Calculated properties

## an O vacancy near the interface of SiO2 on the polar faces of Al0.25Ga0.75N, 1.8 Å into the amorphous SiO2 from interface 2, the N face, (000-1), of Al0.25Ga0.75N against SiO2, at a site bonded to 1 Ga + 1 Si
HSE06 results
remark: one site in one model; a metastable level; the defect moves or rebonds away from this site; not converged with the cell's size; this method missed its lab check
transition level above valence band of Al0.25Ga0.75N (+2/+1): 3.02 eV
transition level below conduction band of Al0.25Ga0.75N (+2/+1): 0.70 eV
transition level above valence band of amorphous SiO2 (+2/+1): 3.88 eV
transition level below conduction band of amorphous SiO2 (+2/+1): 3.59 eV
transition level above valence band of Al0.25Ga0.75N (+1/0): 1.36 eV
transition level below conduction band of Al0.25Ga0.75N (+1/0): 2.36 eV

## aluminum vacancy near the Al2O3/Al0.25Ga0.75N(0001) interface, depth 3.4 Å in Al0.25Ga0.75N, interface 1 = Ga-polar (0001) Al0.25Ga0.75N meeting Al2O3, 4 N nearest neighbours
TASK results
remark: one site in one model; a broken-symmetry spin state; the same calculation in HSE06 missed its lab check
transition level above valence band of Al0.25Ga0.75N (+1/0): 0.16 eV